Calculated properties

[HSE06 on r2SCAN geometries] InGaZnO4 in a low-density amorphous state at 5.24 g/cm³, Zn atom (neighbours O at 1.90 and 2.03 Å; H at 1.57 and 1.91 Å; nearest metal Ga at 3.01 Å; 1.57 Å from the defect) at an O vacancy holding two H (charge 0; as two H on metals; the missing O was bonded to 1 In, 1 Ga and 1 Zn; nearest metals Ga at 1.7 Å, Zn at 1.8 Å, In at 2.7 Å, Zn at 2.8 Å and In at 3.5 Å) (remark: such values missed their lab check; a learned potential made the glass; the sign means little, as η is near 1): ⁶⁷Zn NMR quadrupolar coupling parameter C_Q = -33.5 MHz, electric field gradient asymmetry parameter = 0.96
[r2SCAN] amorphous InZnO_x (In/Zn = 1/3), Zn atom (bonded to 4 O; to 5 O without the defect; 2.70 Å from the defect) at an O vacancy holding two H (charge +2; as one H on metal and a hydroxyl; the missing O was bonded to 1 In and 3 Zn; nearest metals Zn at 1.9 Å, Zn at 1.9 Å, In at 2.4 Å, Zn at 2.5 Å and Zn at 3.0 Å) (remark: such values missed their lab check; a learned potential made the glass): ⁶⁷Zn NMR quadrupolar coupling parameter C_Q = 20.5 MHz, electric field gradient asymmetry parameter = 0.39
[r2SCAN] amorphous GaZnO_x (Ga/Zn = 1/5), Zn atom (bonded to 4 O; 3.66 Å from the defect) at interstitial H (charge -1; as a hydroxyl; nearest metals Zn at 2.3 Å, Zn at 2.4 Å, Ga at 2.5 Å, Zn at 2.5 Å and Zn at 2.6 Å) (remark: such values missed their lab check; a learned potential made the glass; it may ionize in a larger cell; metals trap two of the electrons, and in HSE06 such forms are almost never as stable as charge +1; includes a lasting rearrangement of the glass): ⁶⁷Zn NMR quadrupolar coupling parameter C_Q = 29.2 MHz, electric field gradient asymmetry parameter = 0.34
[HSE06 on r2SCAN geometries] In-Ga-Zn oxide (amorphous, 1:1:2 metal atomic ratio), Zn atom (bonded to 4 O; 3.90 Å from the defect) at an O vacancy holding one H (charge -1; as H on metal; the missing O was bonded to 1 In, 1 Ga and 2 Zn; nearest metals In at 1.7 Å, In at 2.1 Å, Zn at 2.2 Å, Ga at 2.7 Å and Zn at 3.2 Å) (remark: such values missed their lab check; a learned potential made the glass; metals trap two of the electrons, and in HSE06 such forms are almost never as stable as charge +1; includes a lasting rearrangement of the glass): ⁶⁷Zn NMR quadrupolar coupling parameter C_Q = 15.1 MHz
[LAK on r2SCAN geometries] In-Ga-Zn oxide (amorphous, 2:1:1 metal atomic ratio), Zn atom (bonded to 4 O at 1.89 to 2.16 Å), defect-free, quenched sample 2 (remark: such values missed their lab check; a learned potential made the glass): ⁶⁷Zn NMR quadrupolar coupling parameter C_Q = 32.1 MHz
[HSE06 on r2SCAN geometries] amorphous Ga-Zn oxide (Ga:Zn = 1:1), Zn atom (with a share of the trapped electrons; neighbours O at 1.94, 2.03 and 2.20 Å; nearest metal Ga at 2.57 Å; 1.75 Å from the defect) at an O vacancy (charge 0; the missing O was bonded to 2 Ga and 2 Zn; nearest metals Zn at 1.7 Å, Ga at 1.8 Å, Ga at 1.8 Å, Zn at 2.6 Å and Zn at 3.1 Å) (remark: such values missed their lab check; a learned potential made the glass): ⁶⁷Zn NMR quadrupolar coupling parameter C_Q = 20.9 MHz, electric field gradient asymmetry parameter = 0.76
[r2SCAN] amorphous InZnO_x (In/Zn = 1/2), Zn atom (bonded to 5 O; 3.38 Å from the defect) at an O vacancy (charge +2; the missing O was bonded to 3 In and 2 Zn; nearest metals Zn at 2.2 Å, In at 2.4 Å, In at 2.4 Å, Zn at 2.4 Å and In at 2.6 Å) (remark: such values missed their lab check; a learned potential made the glass): ⁶⁷Zn NMR quadrupolar coupling parameter C_Q = 16.7 MHz, electric field gradient asymmetry parameter = 0.17
[r2SCAN with semicore states] In-Ga-Zn oxide (amorphous, 1:3:6 metal atomic ratio), Zn atom (bonded to 4 O at 1.92 to 2.27 Å), defect-free, quenched sample 1 (remark: such values missed their lab check; a learned potential made the glass): ⁶⁷Zn NMR quadrupolar coupling parameter C_Q = 35.7 MHz